Computed values

Ca₂MgRh₃, (101̄0)-oriented film, about 10 Å thick (on the ordered crystal's own axes) by HSE06 → work function 2.94 eV
monoclinic AuNi₃Sn₃ in Cm, monoclinic, (010) facet, 6.0 Å film by HSE06 → work function 4.53 eV
Nb4SnC2P in P-6m2, (11-20) surface, 8.1 Å film by PBEsol → work function 4.00 eV
tetragonal Y₅Bi₄Se in I4/m, tetragonal, (100) facet, 19.4 Å film by r2SCAN → work function 3.50 eV
hexagonal LaNiGe in P6₃/mmc, hexagonal, (112̄0) facet, 8.2 Å film by r2SCAN+rVV10 → work function 3.77 eV
cubic YRuRhSn in F4̄3m, cubic, (110) facet, 4.6 Å film by PBEsol → work function 3.70 eV
orthorhombic Au₃Sb₂ in Pbam, orthorhombic, (010) facet, 8.4 Å film by MVS → work function 4.69 eV
orthorhombic SrCa₂Ir in Cmcm, orthorhombic, (001) facet, 4.6 Å film by r2SCAN+SOC → work function 2.67 eV
tetragonal HfPd₂Au in P4/mmm, tetragonal, (110) facet, 9.7 Å film by r2SCAN+SOC → work function 4.58 eV
tetragonal V₇Pt in I4/mmm, tetragonal, (100) facet, 4.2 Å film by HSE06 → work function 4.60 eV
NaLiTa2S4 in P-3m1, (10-10) surface, 11.6 Å film by r2SCAN+D3(BJ)-ATM → work function 4.50 eV
hexagonal Mg₄PtPdGe₂ in P6̄m2, hexagonal, (112̄0) facet, 10.9 Å film by MS-B86bl → work function 4.03 eV
hexagonal Y₃IrAu₂In₃ in P6̄2m, hexagonal, (101̄0) facet, 19.8 Å film by PBEsol → work function 3.54 eV
monoclinic TiTa₂Nb₂ in C2/m, monoclinic, (100) facet, 6.7 Å film by r2SCAN+SOC → work function 3.91 eV
triclinic Au₃Ge₂ in P1̄, triclinic, (100) facet, 4.9 Å film by PBEsol → work function 4.94 eV
rhombohedral LiReO₃ in R3c, rhombohedral, (112̄0) facet, 7.6 Å film by r2SCAN+rVV10 → work function 4.48 eV
trigonal Sc₂C in P3̄m1, trigonal, (101̄0) facet, 8.5 Å film by r2SCAN → work function 2.81 eV
Y2NO in R-3m, (10-10) surface, 9.8 Å film by r2SCAN+D3(BJ) → work function 3.37 eV
tetragonal PtAuAgZn in P4mm, tetragonal, (110) facet, 8.1 Å film by HSEsol+SOC → work function 4.76 eV
ZrB₂, (101̄1)-oriented film, about 13 Å thick, with Ti for the outermost Zr by v2-sregTM → work function 4.73 eV
orthorhombic LiNd₂O₃H in Immm, orthorhombic, (010) facet, 7.3 Å film by PBEsol → work function 2.98 eV
cubic YbGa in Pm3̄m, cubic, (110) facet, 5.0 Å film by PBEsol → work function 3.04 eV
rhombohedral SrIr₂CuGa₄ in R3̄m, rhombohedral, (112̄0) facet, 8.5 Å film by r2SCAN → work function 4.05 eV
CoPt2Ni in R-3m, (11-20) surface, 12.0 Å film by r2SCAN → work function 4.77 eV